Simulation summary

r2SCAN run on La2IrI2 [P-3m1] finished: volume per atom = 36 Å^3/atom
r2SCAN run on Fe₄LaP₂(100) surface [P4₂/mnm] finished: vacuum work function = 4.3 eV
r2SCAN run on AlSiZr₂(110) surface [Amm2] finished: vacuum work function = 4.3 eV
the study of a defect (r2SCAN, against HSE06's band edges) run on Ba₃BrCa₄ClH₁₂ [P-6], Na substituting for Ca finished: impurity formation energy for a Fermi level at the center of the band gap = 0.67 eV
r2SCAN+D3 run on Te₁₈Zr₁₃ [P-31m] (remark: the magnetic order is undecided) finished: net spin moment = 0.0 Bohr magnetons per atom
r2SCAN run on As₈Ni₈TaZr₇ [Pm] finished: net spin moment = 0.0 Bohr magnetons per atom
r2SCAN+rVV10 run on germanium(IV) sulfide [P4₂/nmc], spin polarization neglected finished: E_form = -0.4 eV atom⁻¹; vs expt.: GeS2 (phase not stated): formation enthalpy = -125.4 kJ/mol (298 K)
r2SCAN+U run on FeNiO₆Ti₂ [P-1] finished: E_form = -2.5 eV atom⁻¹
r2SCAN+rVV10 run on Bi₂Sb₂Sr₅(110) surface [Cmce] finished: specific surface energy = 0.7 J m-2
r2SCAN run on Ba₇F₄₈Ir₈Mg [P-1] finished: E_form = -2.7 eV atom⁻¹
r2SCAN run on Au₄C₉Pt₂Ti₁₂ [P-3m1] finished: rigidity modulus = 101 GPa, Young's modulus = 258 GPa
rev-vdW-DF2 run on orthorhombic GeS [Pnma] finished: mass density = 4.16 g/cm^3, energy above the convex hull of competing phases = 30 meV atom⁻¹; vs expt.: density = 4.2 g/cm³ (orthorhombic, B16 type)
r2SCAN run on nickel monophosphide(100) surface [Cmc2₁], spin polarization neglected finished: specific surface energy = 0.9 J m-2
r2SCAN run on Ca₂HfO₄ [P4₁22] finished: volume per atom = 15 Å^3/atom
PBEsol run on BaBiKO₆Zr [F-43m] finished: mass density = 6.55 g/cm^3, energy above the convex hull of competing phases = 3 meV atom⁻¹
HSE06+D3 run on Cs₂Cu₂Li₂Te₃ [I-4m2] finished: net spin moment = 0.0 Bohr magnetons per atom
r2SCAN run on HfPZr₂(110) surface [P4₂/n] finished: vacuum work function = 3.2 eV
r2SCAN run on Al₃LaRh₂ [Cmcm], elements: metals finished: minimum swap energy ΔE_swap over pairs of unlike atoms = 1.78 eV
r2SCAN+rVV10 run on HgOS [R-3m] finished: volume per atom = 22 Å^3/atom
r2SCAN run on LiThCu4 [Cmmm], (110) surface finished: specific surface energy = 1.2 J m-2
r2SCAN run on Sn7Ge3O20 [Cmmm] finished: calculated Eg = 1.5 eV
r2SCAN+D4 run on GeLiSe₂ [P2₁/c] finished: net spin moment = 0.0 Bohr magnetons per atom
r2SCAN run on AlCo₂Ta(211) surface [P4/mmm] finished: vacuum work function = 4.2 eV
a learned potential (on structures that it relaxed and DFT didn't) run on Ni₇O₁₀Sc₂ [P-1], ion: Cu, by: interstitial, directions: 1 finished: MLFF-predicted migration energy Em of Cu_i along the easiest route = 4.01 eV